formula & symmetry & method & result & experimental value \\
\hline
rocksalt lanthanum monotelluride & - & DFT (PBE) & elastic constant C44 8.50 GPa; Poisson's ratio (Hill average) 0.326 & - \\
B3 beryllium telluride & - & DFT (PBEsol) & elastic constant C44 50.79 GPa; Poisson's ratio (Hill average) 0.224; longitudinal speed of sound in a polycrystal 4.751 km/s; transverse speed of sound in a polycrystal 2.834 km/s; elastic Debye temperature 333.1 K & - \\
cubic NaI (sodium iodide) & Fm-3m & DFT (PBE) & elastic constant C44 6.99 GPa; Poisson's ratio (Hill average) 0.267; longitudinal speed of sound in a polycrystal 2.715 km/s; transverse speed of sound in a polycrystal 1.530 km/s; elastic Debye temperature 155.1 K & C44 7.4 GPa (NaCl structure, single crystal, 298 K, adiabatic, ultrasonic), Poisson's ratio 0.272 (NaCl structure, polycrystal, 298 K, Voigt-Reuss-Hill average of single-crystal constants, from single-crystal elastic constants), longitudinal speed of sound 2.72 km/s (298 K), transverse speed of sound 1.518 km/s (NaCl structure, polycrystal, derived from elastic constants and density, VRH average), Debye temperature 156.1 K (NaCl structure, from elastic constants, zero pressure) \\
trigonal ScInAlN3 & P3m1 & MACE-MPA-0 (machine-learned potential) & elastic constant C44 99.13 GPa; Poisson's ratio (Hill average) 0.274; longitudinal speed of sound in a polycrystal 7.801 km/s; transverse speed of sound in a polycrystal 4.356 km/s; elastic Debye temperature 649.4 K & - \\
CuAu-type In0.5Ga0.5P & - & PET-OMAD-S (machine-learned potential) & elastic constant C44 44.93 GPa; Poisson's ratio (Hill average) 0.291; Vickers hardness (empirical estimate) 5.173 GPa; longitudinal speed of sound in a polycrystal 5.079 km/s; transverse speed of sound in a polycrystal 2.755 km/s; elastic Debye temperature 323.4 K & - \\
tetragonal TiIrAl & I4mm & MACE-MPA-0 (machine-learned potential) & elastic constant C44 75.14 GPa; Poisson's ratio (Hill average) 0.311; longitudinal speed of sound in a polycrystal 5.233 km/s; transverse speed of sound in a polycrystal 2.741 km/s; elastic Debye temperature 368.9 K & - \\
hexagonal TaSbS2 & P-6m2 & PET-OMat-S (machine-learned potential) & elastic constant C44 9.68 GPa; Poisson's ratio (Hill average) 0.361 & - \\
tetragonal ordered Ga0.5Al0.5Sb & P-4m2 & PET-OMat-S (machine-learned potential) & elastic constant C44 37.54 GPa; Poisson's ratio (Hill average) 0.245; Vickers hardness (empirical estimate) 4.462 GPa; longitudinal speed of sound in a polycrystal 4.321 km/s; transverse speed of sound in a polycrystal 2.511 km/s; elastic Debye temperature 266.6 K & Ga0.5Al0.5Sb (alloy, F-43m): Knoop hardness 335 kgf/mm² (polycrystal) \\